First-principles data

HSE12 predicts that Pt₃Sn₂Pb (#155) has a density of states within about 0.4 eV of the Fermi level of 0.309 states/eV per atom.
DFT-PBEsol predicts that Co₆Zn₃Sn₂Pb (#71) has a density of states within about 0.4 eV of the Fermi level of 0.702 states/eV per atom, a spin polarisation near the Fermi level of 5.38 %, a shear modulus (Hill average) of 36.54 GPa, a Young's modulus (Hill average) of 102.2 GPa, a highest zone-centre vibration of the computed cell of 244.7 cm⁻¹ and a largest spin moment on one atom of 0.273 μB.
optPBE-vdW predicts that ordered Cu₂Si₀.₅Ge₀.₅Te₃ (#8) has a density of states within about 0.4 eV of the Fermi level of 0.275 states/eV per atom and an energy of mixing from Cu2GeTe3 and Cu2SiTe3 in the Imm2 structure of -1.214 meV/atom.
DFT-PBEsol gives VPt (#129) a density of states within about 0.4 eV of the Fermi level of 0.911 states/eV per atom and a highest zone-centre vibration of the computed cell of 276.8 cm⁻¹.